- ZrSn2S6 (P-31m), sheet, 1 layer: rVV10 electron affinity 6.15 eV
- NbTeI₃ (No. 13), two-dimensional crystal, 2 layers: HSE06+D3(BJ) electron affinity 4.28 eV
- Zr₂Sn₂S₇Se (No. 6), two-dimensional crystal, 2 layers: HSE12 (remark: doubtful) electron affinity 5.99 eV
- Sn₂Te₅(010) (No. 12), 8.6 Å film: WC electron affinity 4.03 eV